Compound	Space group	System	Functional	Result
BaMgTe2	R-3m	-	r²SCAN+rVV10	density-of-states mass of the electrons 1.02 mₑ; electron mass in the lightest direction 0.37 mₑ; electron mass in the heaviest direction 0.43 mₑ; electrons' distance to the next band at their edge 0.77 eV; density-of-states mass of the holes 0.46 mₑ; hole mass in the lightest direction 0.22 mₑ
cubic BaTiO3	-	-	DD-r²SCANH with spin-orbit coupling	excess of the least direct gap over the band gap by DD-r2SCANH 0.03 eV
Cs2Na4WO6	P-3m1	-	HSE06	calculated band gap 4.13 eV
KCu2S2 (potassium copper sulfide)	P-3m1, no. 164	-	rev-vdW-DF2	volume 19.2 Å³/atom
KTa2S4 (potassium tantalum sulfide)	Pmm2, no. 25	-	r²SCAN+rVV10	volume 22.1 Å³/atom
CsCl-type LaHg	Pm-3m, no. 221	-	r2SCAN	formation energy -0.58 eV/atom
K2MgH4 (potassium magnesium hydride)	I4/mmm, no. 139	carriers: holes	a thermal average over PBEsol's bands (fitted to HSE06's)	holes' conductivity mass on HSE06's bands 1.769 mₑ
Sc2In6SnC	R-3m	-	r2SCAN	width of the hyperbolic range of photon energy 0.00 eV; chroma C* 1; lightness L* 94; redness a* 0.00; yellowness b* 0.00; least plasma energy over polarisations 2.63 eV